initially bare Al(100), then modified (added F: 25.1 per nm²), recoil ejection of F from the surface, kick along the outward normal to the F atom, which has 2 F-Al bonds to the surface and is outermost, 1.27 nm² cell at 0 K, one trajectory after a recoil of 9.64 eV by r²SCAN molecular dynamics (remark: the fragment may still share charge with the slab where its flight was stopped) => magnetic moment within the F's atomic spheres (at 5.58 fs) 0.00 μB, magnetic moment within the F's atomic spheres (at 11.89 fs) 0.00 μB, magnetic moment within the F's atomic spheres (at 18.01 fs) 0.00 μB, magnetic moment within the F's atomic spheres (at 26.65 fs) 0.00 μB, magnetic moment within the F's atomic spheres (at 36.89 fs) 0.00 μB